DFT results

| Crystal | System | Theory | Remark | Et − EV (+2/+1, m-ZrO2) [eV] |
|---|---|---|---|---|
| O vacancy near the interface of monoclinic-phase ZrO2(001) on an amorphous SiO2 layer | 1.9 Å into the amorphous SiO2 from interface 2, at a site bonded to 2 Si | TASK | one site in one model; a metastable level in HSE06; not converged with the cell's size; the same calculation in HSE06 missed its lab check | 3.23 |